## CoCp2 adsorbed on α-quartz SiO2(0001) with 9.7 geminal silanols per nm², molecular adsorption, coverage 0.70 nm⁻²
r2SCAN+rVV10 results
adsorbate charge state from Bader charge analysis (net charge, electron gain negative): 0.04 e
vacuum-level change caused by the adsorbate: -0.42 eV
modulus of the adsorbate's Hirshfeld-projected spin magnetic moment: 0.97 Bohr magnetons